Calculated properties

| compound | symmetry | system | method | remark | vacuum work function [eV] |
|---|---|---|---|---|---|
| TaPd | P4/mmm, tetragonal | (1 1 0) surface plane, film thickness 5.9 Å | AM05 | - | 4.0 |
| K<sub>4</sub>ZnSb<sub>2</sub> | R-3m, rhombohedral | (10-10) surface plane, film thickness 6.9 Å | r2SCAN | - | 2.8 |
| CoIn<sub>2</sub> | Fddd, orthorhombic | (1 0 0) surface plane, film thickness 3.9 Å | PBEsol | - | 4.2 |
| AgCu<sub>2</sub>Al<sub>4</sub> | I4mm, tetragonal | (1 0 0) surface plane, film thickness 5.5 Å | r2SCAN | doubtful: the cells may differ in a second way, such as a distortion that only some of them made, so their differences needn't come from the stated change | 4.0 |
| Hf<sub>2</sub>CuGe | P2<sub>1</sub>/m, monoclinic | (1 1 0) surface plane, film thickness 9.0 Å | BEEF-vdW | - | 4.9 |
| PdAu4Ag4 | I4/mmm | (001) surface, 4.0 Å film | HSEsol | - | 4.9 |
| CaNi<sub>4</sub>Sb<sub>2</sub> | P4<sub>2</sub>/mnm, tetragonal | (1 0 0) surface plane, film thickness 3.8 Å | r2SCAN | - | 4.5 |
| TiTa<sub>5</sub>W<sub>6</sub> | Immm, orthorhombic | (0 0 1) surface plane, film thickness 20.3 Å | vdW-DF2 | - | 4.5 |
| HfNb<sub>6</sub>Mo<sub>2</sub> | - | film, in (001) orientation,, thickness: approx. 9 Å, indexing: ordered cell, substitution: V for outermost Nb | HSEsol+SOC | - | 3.7 |
| LaScAl<sub>2</sub> | P4/mmm, tetragonal | (1 1 0) surface plane, film thickness 7.5 Å | r²SCAN+SOC | - | 3.4 |
| Ca3YZr2N6 | C2/m | (010) surface, 15.1 Å film | r2SCAN | - | 3.9 |
| MoIr<sub>5</sub> | C2/m, monoclinic | (0 1 0) surface plane, film thickness 7.7 Å | PBEsol | - | 5.3 |